First-principles data

GGA-PBEsol run on SrAg2 [Imma] finished: ω_log = 9.1 meV, electron–phonon coupling constant times mean square phonon energy = 21 meV²
GGA-PBEsol run on La3Th [Pm-3m] finished: ω_log = 7.1 meV, clean-limit London penetration depth = 65 nm, ξ0 (clean limit) = 10 nm, superconducting gap anisotropy on the Fermi surface = 10 %, electron–phonon coupling constant times mean square phonon energy = 129 meV²
GGA-PBEsol run on Cr3Si-type Mo3Pt finished: ω_log = 11.2 meV, clean-limit London penetration depth = 56 nm, ξ0 (clean limit) = 31 nm, superconducting gap anisotropy on the Fermi surface = 80 %, electron–phonon coupling constant times mean square phonon energy = 227 meV²
GGA-PBEsol run on Cu3TiSe4 [P-43m] finished: ω_log = 12.6 meV, clean-limit London penetration depth = 103 nm, ξ0 (clean limit) = 227 nm, electron–phonon coupling constant times mean square phonon energy = 189 meV²